| Crystal | System | Functional | Remark | Result |
|---|---|---|---|---|
| a Si dangling bond (backed by two N and one O) with added F near the interface of Si2N2O on Si(001) | 3.5 Å into the amorphous Si2N2O from interface 1 | r²SCAN | one site in one model; the site was built around H, so may be tight; a lower structure may be missing; not checked against measurements | binding energy of F referenced to interstitial F (3.3 Å into the amorphous Si2N2O), Fermi energy at the VBM of Si, positive = bound 3.78 eV; energy gained by binding F, relative to interstitial F 3.3 Å into a-Si2N2O, for EF at the centre of the Si gap 3.40 eV; F binding energy (positive if bound) relative to interstitial F 3.3 Å into amorphous Si2N2O, Fermi level at the CBM of Si 3.02 eV |
| vanadium-doped 2H-MoS2 (P63/mmc) at a doping level of 7.7×10²⁰ atoms/cm³ (4.17% Mo-site substitution) | layered bulk, neutral dopants in a periodic supercell, undoped r2SCAN+rVV10 lattice parameters, without SOC | TASK on r2SCAN+rVV10 geometries | not checked against measurements | energy of the conduction valley at K relative to the valley between Γ and K (undoped host) -0.072 eV; change on doping in the energy of the conduction valley at K relative to the valley between Γ and K -0.014 eV |